Computed values

formula & symmetry & system & method & remark & common logarithm of the dissolved donor density N$_{D}$ in atoms per cubic centimetre \\
\hline
rock-salt MgS & Fm$\bar{3}$m & put: donor, on: cation, density: saturated, kelvin: 300, level: hse06-edges & py-sc-fermi, on r²SCAN's energies with HSE06's band edges & or more & 21.2 \\